| Crystal | Symmetry | Case | Theory | Calculated band-gap energy [eV] |
|---|---|---|---|---|
| cubic BiAlO3 | - | R-3m starting geometry | HSE06@PBE | 3.02 |
| BiSbSe3 | - | two-dimensional structure | HSE03 | 1.03 |
| ordered Sn0.5Si0.5O2 | Cc, no. 9 | -1.5% [100] uniaxial strain | r2SCAN meta-GGA | 3.39 |
| Sr2YSbO6 | I4/m, no. 87 | - | HSE06@PBE | 5.38 |